DFT results

| formula | case | method | remark | result |
|---|---|---|---|---|
| CHCO* on Rh(211) | - | rev-vdW-DF2 | this method missed its lab check | formation energy (against CH4(g), H2O(g) and H2(g)) 1.91 eV |
| SiI adsorbed on Si-terminated C54-TiSi2(111) precovered with 17.6 Si per nm² | 1.36 nm² cell | rev-vdW-DF2 | this method missed its lab check on clean surfaces; the surface itself rearranges; the layer rearranges into a lower form than its reference; the layer has a lower arrangement that the search missed; the search may have missed a lower arrangement of the layer | formation energy (against SiH4(g), HI(g) and H2(g)) -1.93 eV; change in adsorption energy from the clean surface (positive if weaker) -0.80 eV |
| CH2CNC adsorbed on Co/Si-terminated CoSi(100) | - | optB88-vdW//rev-vdW-DF2 | the same calculation in rev-vdW-DF2 missed its lab check | formation energy (against CH4(g), NH3(g) and H2(g)) 4.19 eV |
| Mo(CH3)F5 adsorbed on Mo(111) | - | optB88-vdW//rev-vdW-DF2 | the same calculation in rev-vdW-DF2 missed its lab check | formation energy (against Mo(s), CH4(g), HF(g) and H2(g)) -5.12 eV |
| CH₃NH* on Al/Co-terminated CoAl(110) | - | optB88-vdW//rev-vdW-DF2 | the same calculation in rev-vdW-DF2 missed its lab check | formation energy (against CH4(g), NH3(g) and H2(g)) 0.25 eV |
| Rh(CH₃)F₅* on Al/Rh-terminated RhAl(110) | - | RPBE//rev-vdW-DF2 | the same calculation in rev-vdW-DF2 missed its lab check; some starts fell apart, so it may be short-lived | formation energy (against Rh(s), CH4(g), HF(g) and H2(g)) 2.29 eV |
| Ti(NH₂)Cl₂* on N/Ti-terminated TiN(100) | - | r²SCAN+rVV10//rev-vdW-DF2 | the same calculation in rev-vdW-DF2 missed its lab check | formation energy (against Ti(s), HCl(g), NH3(g) and H2(g)) -5.69 eV |
| CH₂CNC* on Ni(111) | - | RPBE//rev-vdW-DF2 | the same calculation in rev-vdW-DF2 missed its lab check | formation energy (against CH4(g), NH3(g) and H2(g)) 6.20 eV |
| CH₂NCH adsorbed on Ru/Si-terminated CsCl-type RuSi(110) | - | rev-vdW-DF2 | this method missed its lab check | formation energy (against CH4(g), NH3(g) and H2(g)) 3.06 eV |
| O-site F dopant in low-density a-InGaZnO₄ (4.75 g/cc) | host O site with Ga/In/In/Zn neighbours originally at 1.88/2.10/2.22/2.47 Å, E_F at CB minimum, w.r.t. ½F₂ and ½O₂ | HISS | a learned potential made the glass; not checked against measurements; one site in one model; may include the glass's own relaxation | formation energy (charge +1) -0.23 eV; formation energy (charge -1) 0.04 eV |
| SiHBr₂ surface species on ScSi(010) with Sc and Si in the topmost layer (axis lengths c < a < b) | - | r²SCAN+rVV10//rev-vdW-DF2 | the same calculation in rev-vdW-DF2 missed its lab check; the program warned about an electronic state; an adsorbate has partly split; some starts fell apart, so it may be short-lived | formation energy (against HBr(g), SiH4(g) and H2(g)) -3.72 eV |
| AlClI3 adsorbed on Al-terminated γ-TiAl(110) | - | optB88-vdW//rev-vdW-DF2 | the same calculation in rev-vdW-DF2 missed its lab check; a bond is so stretched that an adsorbate may be little more than its pieces | formation energy (against Al(s), HCl(g), HI(g) and H2(g)) -6.11 eV |
| IrCl* on Al/Ir-terminated IrAl(110) | - | RPBE//rev-vdW-DF2 | the same calculation in rev-vdW-DF2 missed its lab check | formation energy (against Ir(s), HCl(g) and H2(g)) 0.21 eV |
| MoH2Cp adsorbed on Si-terminated tetragonal MoSi2(112) | - | optB88-vdW//rev-vdW-DF2 | the same calculation in rev-vdW-DF2 missed its lab check; some starts fell apart, so it may be short-lived | formation energy (against Mo(s), CH4(g) and H2(g)) 4.23 eV |
| SiH₃SiH₂* on O-precovered Ru(0001), 5.9 O nm⁻² | in-plane cell area 1.02 nm² | rev-vdW-DF2 | this method missed its lab check on clean surfaces; an adsorbate has partly split | formation energy (against SiH4(g) and H2(g)) -3.54 eV |
| O vacancy near an interface of the HfO₂/SiO₂/Si(001) stack | 0.2 Å into the Si from interface 4, the lower (001) face of Si against SiO2, at a site bonded to 2 Si, Fermi level at the VBM of Si, against O2 molecules | r2SCAN meta-GGA | one site in one model; not checked against measurements | formation energy (charge 0) 4.69 eV; formation energy (charge -1) 6.99 eV; formation energy (charge -2) 8.04 eV |
| CH3CH2C adsorbed on Al-terminated RuAl(100) | - | optB88-vdW//rev-vdW-DF2 | the same calculation in rev-vdW-DF2 missed its lab check | formation energy (against CH4(g) and H2(g)) 3.17 eV |
| CHCHC* on O-precovered Ir(111), 3.9 O nm⁻² | in-plane cell area 1.03 nm² | RPBE//rev-vdW-DF2 | the same calculation in rev-vdW-DF2 missed its lab check on clean surfaces | formation energy (against CH4(g) and H2(g)) 4.53 eV; change in adsorption energy from the clean surface (positive if weaker) 0.51 eV |
| SiIOH(ads) on Mo₃Si(110) with Si termination | - | optB88-vdW//rev-vdW-DF2 | the same calculation in rev-vdW-DF2 missed its lab check | formation energy (against H2O(g), SiH4(g), HI(g) and H2(g)) -2.70 eV |
| Ni(PF3)3 adsorbed on Ni/Si-terminated NiSi(010) (axes b < a < c) | - | optB88-vdW//rev-vdW-DF2 | the same calculation in rev-vdW-DF2 missed its lab check; the surface itself rearranges | formation energy (against Ni(s), HF(g), PH3(g) and H2(g)) -7.47 eV |
| single F-for-O substitution in an amorphous oxide with cation composition In:Ga:Zn = 5:1:6 | O site with d(O–Zn) = 1.99, 2.12 Å and d(O–In) = 2.05, 2.31 Å in the defect-free cell, ε_F at CBM, μ = ½E(F₂) and ½E(O₂) | DD-PBE0 | a learned potential made the glass; not checked against measurements; one site in one model | formation energy (charge +1) -1.10 eV |
| AlClI* on Al/Ni-terminated NiAl(110) | - | r²SCAN+rVV10//rev-vdW-DF2 | the same calculation in rev-vdW-DF2 missed its lab check; some starts fell apart, so it may be short-lived | formation energy (against Al(s), HCl(g), HI(g) and H2(g)) -3.64 eV |
| Ta((CH3)3CN)(N(CH3)2) adsorbed on Si-terminated TaSi2(10-12) | - | rev-vdW-DF2 | this method missed its lab check | formation energy (against Ta(s), CH4(g), NH3(g) and H2(g)) 1.99 eV |
| Si vacancy near the SiO₂/Si₀.₇₅Ge₀.₂₅(001) interface (Si₀.₇₅Ge₀.₂₅ strained to Si) | 2.0 Å into the Si0.75Ge0.25 from interface 2, at a site bonded to 4 Si, Fermi level at the VBM of Si0.75Ge0.25, against Si | HSE06 hybrid DFT | one site in one model; the defect moves or rebonds away from this site; includes a wider rearrangement of the stack; not converged with the cell's size; not checked against measurements | formation energy (charge 0) 2.28 eV; formation energy (charge -1) 3.57 eV; formation energy (charge -2) 4.72 eV |
| Co(NO) on Si-terminated CoSi₂(111) with 2.7 Co atoms per nm² preadsorbed | in-plane cell area 1.12 nm² | r²SCAN+rVV10//rev-vdW-DF2 | the same calculation in rev-vdW-DF2 missed its lab check on clean surfaces; may include the slab's own magnetism; the program warned about an electronic state | formation energy (against Co(s), NH3(g), H2O(g) and H2(g)) 2.04 eV; change in adsorption energy from the clean surface (positive if weaker) 0.45 eV |
| N on O's site in amorphous In-Ga-Zn oxide (In:Ga:Zn = 4:2:3) | at an O site originally bonded to Ga at 1.89 Å, Ga at 1.92 Å, In at 2.29 Å, In at 2.30 Å, Fermi level at the conduction band minimum, against ½N2 and ½O2 | HISS | a learned potential made the glass; not checked against measurements, and a related check on crystals missed; a single hole may be bound too weakly; one site in one model | formation energy (charge 0) 4.65 eV |
| CHC(C)CHCHC(ads) on NiSi₂(111) with Si termination | - | optB88-vdW//rev-vdW-DF2 | the same calculation in rev-vdW-DF2 missed its lab check; the surface itself rearranges | formation energy (against CH4(g) and H2(g)) 8.75 eV |
| O_i in a-Ga₂O₃ | at a site where it rests at charge 0 as a peroxide ion, with O bonded to Ga at 1.93 Å, Ga at 1.95 Å, and O bonded to Ga at 1.93 Å, Fermi level at the conduction band minimum, against ½O2 | r2SCAN meta-GGA | a learned potential made the glass; not checked against measurements, and a related check on crystals missed; a single hole may be bound too weakly; one site in one model | formation energy (charge -1) -0.11 eV |
| Ta(CH₃O)₂N adsorbed on the N termination of epsilon-TaN(101̄1) | - | rev-vdW-DF2 | this method missed its lab check | formation energy (against Ta(s), CH4(g), H2O(g), NH3(g) and H2(g)) -2.96 eV |
| Cl_i in a-In₂O₃ | vs. ½Cl₂, Fermi level set to the CB edge, relaxed site structure for q = -1: twofold-coordinated chloride, r(Cl–In) = 2.56 Å and 2.97 Å | DD-PBE0 | a learned potential made the glass; not checked against measurements; one site in one model | formation energy (charge -1) -0.59 eV |
| N vacancy near the interface of Si₃N₄ on the polar faces of Al₀.₂₅Ga₀.₇₅N | interface 2, Al₀.₂₅Ga₀.₇₅N (0001̄) (N face)/amorphous Si₃N₄, d = 1.4 Å into the Si₃N₄, site bonded to 3 Si atoms, Fermi level at the VBM of Al₀.₂₅Ga₀.₇₅N, against N₂ molecules | HISS | one site in one model; not converged with the cell's size; not checked against measurements | formation energy (charge -1) 6.45 eV |
| one N atom replacing one O atom in amorphous Ga-Zn oxide (Ga:Zn atomic ratio 2:1) | O position with first-shell Ga at 1.85, 1.92 Å and Zn at 2.20, 2.24 Å in the undefected host, E_F at the CB minimum, (1/2)N₂ and (1/2)O₂ as energy references | HISS | a learned potential made the glass; not checked against measurements, and a related check on crystals missed; a single hole may be bound too weakly; one site in one model; may include the glass's own relaxation | formation energy (charge 0) 4.90 eV |